{"compound": "ordered Cs₀.₅K₁.₅S", "space_group": "P4̄m2", "method": "r2SCAN+rVV10", "electron effective mass for density of states calculations [m_e]": 0.37, "Nc at 300 K [cm^-3]": 5.7e+18, "ΔE to next CB [eV]": 0.76, "effective mass of holes [m_e]": 2.7, "valence-band density-of-states effective mass [m_e]": 2.6, "NV (300 K) [cm^-3]": 1e+20}
{"compound": "C₂H₉N₉O", "space_group": "P1̄", "method": "r2SCAN+rVV10", "electron effective mass for density of states calculations [m_e]": 11, "Nc at 300 K [cm^-3]": 8.8e+20, "ΔE to next CB [eV]": 0.08, "effective mass of holes [m_e]": 20, "valence-band density-of-states effective mass [m_e]": 18, "NV (300 K) [cm^-3]": 2e+21}
{"compound": "Np2Br3Cl3", "space_group": "P-6", "method": "r2SCAN+rVV10", "electron effective mass for density of states calculations [m_e]": 34, "Nc at 300 K [cm^-3]": 4.9e+21, "splitting between the lowest CB and the next like-spin CB [eV]": 0.00, "valence-band density-of-states effective mass [m_e]": 32, "NV (300 K) [cm^-3]": 4.6e+21, "separation of the two highest valence bands in the VBM spin channel [eV]": 0.00}
{"compound": "Ba2YMnS5", "space_group": "Cmc21", "method": "r2SCAN+rVV10", "electron effective mass for density of states calculations [m_e]": 4.0, "Nc at 300 K [cm^-3]": 2e+20, "splitting between the lowest CB and the next like-spin CB [eV]": 0.02, "effective mass of holes [m_e]": 5.3, "valence-band density-of-states effective mass [m_e]": 6.6, "NV (300 K) [cm^-3]": 4.3e+20}
{"compound": "Cs₂GaNpCl₆", "space_group": "Fm3̄m", "method": "r2SCAN+rVV10", "electron effective mass for density of states calculations [m_e]": 30, "Nc at 300 K [cm^-3]": 4.2e+21, "splitting between the lowest CB and the next like-spin CB [eV]": 0.00, "effective mass of holes [m_e]": 21, "valence-band density-of-states effective mass [m_e]": 11, "NV (300 K) [cm^-3]": 8.7e+20}
{"compound": "Tl₂CuNiF₆", "space_group": "P4/mmm", "method": "r2SCAN+U", "electron effective mass for density of states calculations [m_e]": 4.1, "Nc at 300 K [cm^-3]": 2.1e+20, "splitting between the lowest CB and the next like-spin CB [eV]": 3.51, "effective mass of holes [m_e]": 1.5, "valence-band density-of-states effective mass [m_e]": 3.0, "NV (300 K) [cm^-3]": 1.3e+20}
{"compound": "KZnMnCl₅", "space_group": "C2/c", "method": "r2SCAN+U+rVV10", "electron effective mass for density of states calculations [m_e]": 0.52, "Nc at 300 K [cm^-3]": 9.5e+18, "splitting between the lowest CB and the next like-spin CB [eV]": 0.34, "effective mass of holes [m_e]": 7.1, "valence-band density-of-states effective mass [m_e]": 8.3, "NV (300 K) [cm^-3]": 6e+20}
{"compound": "RbNp₃O₉", "space_group": "Pm", "method": "r²SCAN", "electron effective mass for density of states calculations [m_e]": 2.4, "Nc at 300 K [cm^-3]": 9.4e+19, "splitting between the lowest CB and the next like-spin CB [eV]": 0.03, "separation between Ec↑ and Ec↓ [eV]": 0.11, "effective mass of holes [m_e]": 4.0, "valence-band density-of-states effective mass [m_e]": 3.7}
{"compound": "C₁₀H₈N₆O₄Tl₂", "space_group": "P2₁/c", "method": "r2SCAN+rVV10", "electron effective mass for density of states calculations [m_e]": 8.0, "Nc at 300 K [cm^-3]": 5.7e+20, "ΔE to next CB [eV]": 0.00, "effective mass of holes [m_e]": 14, "valence-band density-of-states effective mass [m_e]": 15, "NV (300 K) [cm^-3]": 1.4e+21}
{"compound": "SrHf4(AsO4)6", "space_group": "R-3", "method": "r²SCAN", "electron effective mass for density of states calculations [m_e]": 0.58, "Nc at 300 K [cm^-3]": 1.1e+19, "ΔE to next CB [eV]": 0.45, "effective mass of holes [m_e]": 28, "valence-band density-of-states effective mass [m_e]": 22, "NV (300 K) [cm^-3]": 2.7e+21}
{"compound": "CsGaTiO₄", "space_group": "Cm", "method": "r²SCAN", "electron effective mass for density of states calculations [m_e]": 15, "Nc at 300 K [cm^-3]": 1.5e+21, "ΔE to next CB [eV]": 0.04, "effective mass of holes [m_e]": 22, "valence-band density-of-states effective mass [m_e]": 15, "NV (300 K) [cm^-3]": 1.5e+21}
{"compound": "BiVO₄ (BVO)", "space_group": "C2", "method": "r²SCAN", "electron effective mass for density of states calculations [m_e]": 1.4, "Nc at 300 K [cm^-3]": 4.3e+19, "ΔE to next CB [eV]": 0.43, "effective mass of holes [m_e]": 2.5, "valence-band density-of-states effective mass [m_e]": 6.3, "NV (300 K) [cm^-3]": 3.9e+20}
{"compound": "C₁₆H₈Cl₂N₂O₂S₂", "space_group": "P1̄", "method": "r2SCAN+rVV10", "electron effective mass for density of states calculations [m_e]": 2.5, "Nc at 300 K [cm^-3]": 1e+20, "ΔE to next CB [eV]": 1.48, "effective mass of holes [m_e]": 2.6, "valence-band density-of-states effective mass [m_e]": 3.6, "NV (300 K) [cm^-3]": 1.7e+20}
{"compound": "CaEuH2Br2", "space_group": "P4mm", "method": "r²SCAN", "electron effective mass for density of states calculations [m_e]": 0.53, "Nc at 300 K [cm^-3]": 9.7e+18, "splitting between the lowest CB and the next like-spin CB [eV]": 0.72, "separation between Ec↑ and Ec↓ [eV]": 0.24, "valence-band density-of-states effective mass [m_e]": 39, "NV (300 K) [cm^-3]": 6.2e+21}
{"compound": "ScWO₄", "space_group": "Cmmm", "method": "r2SCAN+U", "electron effective mass for density of states calculations [m_e]": 3.0, "Nc at 300 K [cm^-3]": 1.3e+20, "splitting between the lowest CB and the next like-spin CB [eV]": 0.00, "effective mass of holes [m_e]": 1.6, "valence-band density-of-states effective mass [m_e]": 9.9, "NV (300 K) [cm^-3]": 7.8e+20}
{"compound": "Mg₂Ga₂Te₂S₃", "space_group": "P3̄m1", "method": "r2SCAN+rVV10", "electron effective mass for density of states calculations [m_e]": 0.73, "Nc at 300 K [cm^-3]": 1.6e+19, "ΔE to next CB [eV]": 0.64, "effective mass of holes [m_e]": 0.69, "valence-band density-of-states effective mass [m_e]": 1.4, "NV (300 K) [cm^-3]": 4.1e+19}
{"compound": "demicheleite-(I) (bismuth sulfide iodide)", "space_group": "Pnma", "method": "r2SCAN+rVV10", "electron effective mass for density of states calculations [m_e]": 1.2, "Nc at 300 K [cm^-3]": 3.2e+19, "ΔE to next CB [eV]": 0.00, "effective mass of holes [m_e]": 1.2, "valence-band density-of-states effective mass [m_e]": 4.2, "NV (300 K) [cm^-3]": 2.1e+20}
{"compound": "Ca(OH)Cl (calcium chloride hydroxide)", "space_group": "P6₃mc", "method": "r²SCAN", "electron effective mass for density of states calculations [m_e]": 0.43, "Nc at 300 K [cm^-3]": 7e+18, "ΔE to next CB [eV]": 0.70, "effective mass of holes [m_e]": 3.1, "valence-band density-of-states effective mass [m_e]": 5.2, "NV (300 K) [cm^-3]": 3e+20}
{"compound": "Rb₂MnO₃", "space_group": "Cmcm", "method": "r2SCAN+U", "electron effective mass for density of states calculations [m_e]": 6.8, "Nc at 300 K [cm^-3]": 4.5e+20, "splitting between the lowest CB and the next like-spin CB [eV]": 1.25, "effective mass of holes [m_e]": 2.8, "valence-band density-of-states effective mass [m_e]": 8.1, "NV (300 K) [cm^-3]": 5.8e+20}
{"compound": "LiSrAlF₆ (lithium strontium aluminum fluoride)", "space_group": "P2₁/c", "method": "r²SCAN", "electron effective mass for density of states calculations [m_e]": 0.58, "Nc at 300 K [cm^-3]": 1.1e+19, "ΔE to next CB [eV]": 1.32, "effective mass of holes [m_e]": 22, "valence-band density-of-states effective mass [m_e]": 21, "NV (300 K) [cm^-3]": 2.5e+21}
{"compound": "CsRbSnCl₆", "space_group": "P312", "method": "r2SCAN+rVV10", "electron effective mass for density of states calculations [m_e]": 1.1, "Nc at 300 K [cm^-3]": 3.1e+19, "ΔE to next CB [eV]": 2.90, "effective mass of holes [m_e]": 29, "valence-band density-of-states effective mass [m_e]": 25, "NV (300 K) [cm^-3]": 3.1e+21}
{"compound": "C₁₀H₈Br₂Fe", "space_group": "P2₁", "method": "r2SCAN+rVV10", "electron effective mass for density of states calculations [m_e]": 8.5, "Nc at 300 K [cm^-3]": 6.2e+20, "ΔE to next CB [eV]": 0.00, "effective mass of holes [m_e]": 44, "valence-band density-of-states effective mass [m_e]": 18, "NV (300 K) [cm^-3]": 1.9e+21}
{"compound": "RbFe₂Se₃", "space_group": "Cmcm", "method": "r2SCAN+rVV10", "electron effective mass for density of states calculations [m_e]": 6.0, "Nc at 300 K [cm^-3]": 3.7e+20, "splitting between the lowest CB and the next like-spin CB [eV]": 0.00, "effective mass of holes [m_e]": 1.5, "valence-band density-of-states effective mass [m_e]": 2.1, "NV (300 K) [cm^-3]": 7.7e+19}
{"compound": "Rb2PtBr4", "space_group": "I4/mmm", "method": "r2SCAN+rVV10", "electron effective mass for density of states calculations [m_e]": 2.4, "Nc at 300 K [cm^-3]": 9.1e+19, "ΔE to next CB [eV]": 3.34, "effective mass of holes [m_e]": 8.1, "valence-band density-of-states effective mass [m_e]": 9.4, "NV (300 K) [cm^-3]": 7.3e+20}
{"compound": "ordered CdTe₀.₅Se₀.₅", "space_group": "P3m1", "method": "r2SCAN+rVV10", "electron effective mass for density of states calculations [m_e]": 0.098, "Nc at 300 K [cm^-3]": 7.7e+17, "ΔE to next CB [eV]": 1.70, "effective mass of holes [m_e]": 0.77, "valence-band density-of-states effective mass [m_e]": 1.4, "NV (300 K) [cm^-3]": 4.2e+19}
{"compound": "BiCo₂F₉", "space_group": "C2", "method": "r2SCAN+U", "electron effective mass for density of states calculations [m_e]": 48, "Nc at 300 K [cm^-3]": 8.5e+21, "splitting between the lowest CB and the next like-spin CB [eV]": 0.03, "effective mass of holes [m_e]": 3.9, "valence-band density-of-states effective mass [m_e]": 5.4, "NV (300 K) [cm^-3]": 3.2e+20}
{"compound": "Li5H4F", "space_group": "R-3m", "method": "r²SCAN", "electron effective mass for density of states calculations [m_e]": 1.3, "Nc at 300 K [cm^-3]": 3.8e+19, "ΔE to next CB [eV]": 1.24, "effective mass of holes [m_e]": 1.2, "valence-band density-of-states effective mass [m_e]": 4.9, "NV (300 K) [cm^-3]": 2.7e+20}
{"compound": "Mn₃Fe₂W(PO₄)₆", "space_group": "P1", "method": "r2SCAN+U", "electron effective mass for density of states calculations [m_e]": 6.2, "Nc at 300 K [cm^-3]": 3.8e+20, "splitting between the lowest CB and the next like-spin CB [eV]": 0.01, "separation between Ec↑ and Ec↓ [eV]": 0.50, "effective mass of holes [m_e]": 7.5, "valence-band density-of-states effective mass [m_e]": 6.1}
{"compound": "donpeacorite (MgMnSi₂O₆)", "method": "r2SCAN+U", "electron effective mass for density of states calculations [m_e]": 0.47, "Nc at 300 K [cm^-3]": 8e+18, "splitting between the lowest CB and the next like-spin CB [eV]": 0.31, "valence-band density-of-states effective mass [m_e]": 26, "NV (300 K) [cm^-3]": 3.4e+21, "separation of the two highest valence bands in the VBM spin channel [eV]": 0.00}
{"compound": "CaCrPa2O8", "space_group": "Cmmm", "method": "r²SCAN", "electron effective mass for density of states calculations [m_e]": 7.3, "Nc at 300 K [cm^-3]": 5e+20, "splitting between the lowest CB and the next like-spin CB [eV]": 1.35, "effective mass of holes [m_e]": 14, "valence-band density-of-states effective mass [m_e]": 17, "NV (300 K) [cm^-3]": 1.7e+21}
{"compound": "C18H24CuN6O10", "space_group": "P-1", "method": "r2SCAN+rVV10", "electron effective mass for density of states calculations [m_e]": 16, "Nc at 300 K [cm^-3]": 1.6e+21, "splitting between the lowest CB and the next like-spin CB [eV]": 1.36, "separation between Ec↑ and Ec↓ [eV]": 1.36, "valence-band density-of-states effective mass [m_e]": 11, "NV (300 K) [cm^-3]": 8.7e+20}
{"compound": "cubic ZIS", "space_group": "Fd3̄m", "method": "r²SCAN", "electron effective mass for density of states calculations [m_e]": 0.15, "Nc at 300 K [cm^-3]": 1.5e+18, "ΔE to next CB [eV]": 0.16, "effective mass of holes [m_e]": 1.6, "valence-band density-of-states effective mass [m_e]": 10, "NV (300 K) [cm^-3]": 8e+20}